Mn3Ga2Al2 (C2/m)
functional: r²SCAN+DMFT at 600 K with a fixed double counting, paramagnetic
charge gap of the paramagnetic DMFT solution: 0.0 eV
DMFT instantaneous local magnetic moment: 3.099 μB
local magnetic moment at long times in dynamical mean-field theory: 2.74 μB